Computed values

Ge/Ti co-doped tetragonal ZrO2 (P42/nmc) with 3.12% Ge and 3.12% Ti on the cation sites, fully relaxed, single Zr30GeTiO64 SQS by r²SCAN+rVV10 (remark: this method missed its lab check) => total energy relative to the ferroelectric orthorhombic phase (Pca21) -3.7 meV per formula unit
cyclo[CH2CH2CH2CHCHCH] adsorbed on Si-terminated hexagonal MoSi2(10-11) by rev-vdW-DF2 => net QTAIM charge on the adsorbate -0.53 e, adsorption-induced work function change at a coverage of one adsorbate per 1.07 nm² -0.64 eV, top harmonic vibrational frequency of the adsorbed species 3057 cm^-1
gas-phase formation of NiHCl and Al(CH3)2Cl from NiCl2 and AlH(CH3)2 via ligand exchange by collision theory for hard spheres 5 Å across (remark: not checked against measurements; no saddle was found, and the real rate may be far lower; the pair may be trapped as a complex) => decadic logarithm of an upper limit on the reaction rate constant in cm³ per molecule per second at 100 °C in the high-pressure limit -9.5, decadic logarithm of an upper limit on the reaction rate constant in cm³ per molecule per second at 200 °C in the high-pressure limit -9.4, decadic logarithm of an upper limit on the reaction rate constant in cm³ per molecule per second at 300 °C in the high-pressure limit -9.4, decadic logarithm of an upper limit on the reaction rate constant in cm³ per molecule per second at 400 °C in the high-pressure limit -9.3
α-cristobalite SiO2(101) with 4.9 single silanols per nm², etch step (*O)3SiF + HCl(g) + H2O(g) → (*O)2SiClF + *OH + H2O(g) (HCl breaking the Si-O back bond, with H2O as the proton's relay), 1.63 nm² cell by RPBE//r²SCAN+rVV10 (remark: r2SCAN+rVV10 missed its lab check on barriers; a higher saddle may lie on the way) => reverse activation energy relative to the adsorbed products 0.61 eV
CdMg3Te4 (#215), K in an interstitial position, ordered phase of the alloy by HSE06 (remark: the carriers may be the host's own; a lower state may be missing; a further charge may be stable; this method missed its lab check) => single stable charge state of the dopant 1 e
non-crystalline Ga-Zn oxide of metal composition Ga:Zn = 1:1, H atom (neighbours Zn at 1.65 Å (which has 3 O), Ga at 1.78 Å (4 O); nearest O at 2.52 and 2.53 Å) at an O vacancy holding one H (charge +1; as H on metal; the missing O was bonded to 1 Ga and 2 Zn; nearest metals Zn at 2.0 Å, Ga at 2.1 Å, Zn at 2.3 Å, Ga at 2.9 Å and Ga at 3.2 Å) by LAK on r²SCAN geometries (remark: such values missed their lab check, which had only other elements; a learned potential made the glass) => electric quadrupole coupling constant C_Q of the ²H nucleus 0.066 MHz, quadrupolar asymmetry parameter η_Q 0.32
ruthenium (#194), Os solute atom at an Ru lattice site, coherent TB on (10-11), by r2SCAN (remark: not checked against measurements) => segregation energy E_seg at the fault-plane site with the smaller atomic volume, negative if segregation is favourable 0.020 eV
gas-phase protolysis Hf(N(CH3)2)3Cp + HI → Hf(N(CH3)2)2CpI + HN(CH3)2 by ωB97X-D3(BJ) => length of the reacting Hf–N bond in the first reactant 2.05 angstrom, Mayer bond order in reactant 1 of the Hf–N bond involved in the reaction 1.04, q(Hf) (Hirshfeld, reactant 1) 0.63 e, H–I bond length (reacting bond, second reactant) 1.61 angstrom, second-reactant Mayer bond order for the H–I bond that undergoes reaction 0.99